Calculated properties

Compound	Space group	Method	L*	CIELAB red-green coordinate a*	Color parameter b*	Metric chroma C*_ab
Mg2Pd5Si	Pbam, #55	DFT (r2SCAN)	83	2	4	4
Zr5Si2Bi2	Cmce, #64	DFT (r2SCAN)	73	1	4	4
TbPtGe	Pnma, #62	DFT (r2SCAN)	72	0.00	6	6
Ta5Ru6Rh	Immm, #71	DFT (r2SCAN)	80	0.00	-1	1
Sc3ZnO	Cmcm, #63	DFT (r2SCAN)	74	-2	9	9
EuAl2Ge2	P-3m1, #164	DFT (r2SCAN)	70	1	-7	7
NiRhO2	Pmmm, #47	r²SCAN+U	71	0.00	-1	2
La3BiPO	P21/m, #11	r²SCAN+rVV10	62	-1	0.00	1
Pr3Al4Si6	P-3m1	DFT (r2SCAN)	74	1	-1	2
MgNiRh2N	P4/mmm, #123	DFT (r2SCAN)	80	0.00	15	15
PdPtCu6	P4/mmm, #123	DFT (r2SCAN)	83	2	5	6
ordered LaGe1.5Si0.5	Pmm2, #25	DFT (r2SCAN)	76	2	-1	3
HfPdCuSi2	I-4m2, #119	DFT (r2SCAN)	77	-1	2	2
D0a NbNi3	-	DFT (r2SCAN)	82	-1	-1	1
CaPtAu2	P4/mmm	DFT (r2SCAN)	81	6	5	8
Ba2AlS4	P21/m, #11	r²SCAN+rVV10	58	8	29	31
CrFe	P4/nmm, #129	DFT (r2SCAN)	80	2	0.00	2
Pd2CuAu4	C2/m, #12	DFT (r2SCAN)	80	1	6	6
Ca2Pd2ZnGa	Ibam, #72	DFT (r2SCAN)	87	-3	14	15
SrAg8In3	R3m, #160	DFT (r2SCAN)	89	-1	4	5
Ti2RhSi2	C2/m, #12	DFT (r2SCAN)	78	0.00	2	2
In2SbTe	P4/mmm, #123	r²SCAN+rVV10	83	-3	-1	3
SrCa2Au3	Cmmm, #65	DFT (r2SCAN)	69	20	7	22
FeAlSi	I4mm, #107	DFT (r2SCAN)	73	0.00	-3	3